DFT results

compound, case, theory, remark, result
wurtzite-phase GaN, "(0001) film with εxx = εyy = 0% in the film plane, all dipoles reversed together via the layered hexagonal structure", HSE06 on r2SCAN+rVV10 geometries, -, theoretical band gap (at the transition state) 3.31 eV
polar orthorhombic ZrO2 (space group 29) with a cation-site Si fraction of 6.25%, "ε = -3% (biaxial), (001) film, Zr30Si2O64 SQS supercell, uniform P reversal, oxygen moving across the cation planes via a Pbcm structure", HSE06 on r2SCAN+rVV10 geometries, -, theoretical band gap (at the transition state) 5.25 eV
"P42/nmc tetragonal ZrO2, Gd on 12.5% of cation sites, compensating O vacancies on 3.12% of O sites", "εxx = εyy = 0% referred to the polar phase's (111) plane, this phase's own lowest-energy orientation, one SQS realization, Zr28Gd4O62", HSE06 on r2SCAN+rVV10 geometries, "not checked against measurements; the tetragonal cell is distorted, and is tetragonal only on average; 4f levels left out", theoretical band gap (counting any defect levels) 5.49 eV
the 180° domain wall on (31-40) in wurtzite AgI, "an IDB* with a kink every 3½ cells, whose step moves those kinks", r2SCAN+rVV10, not checked against measurements; small changes of the gap are unreliable, "theoretical band gap (of a single domain, on the supercell's k-mesh) 1.79 eV; theoretical band gap (with the walls, on the supercell's k-mesh) 1.75 eV; valence band edge relative to a single domain's -0.03 eV; conduction band edge relative to a single domain's -0.07 eV"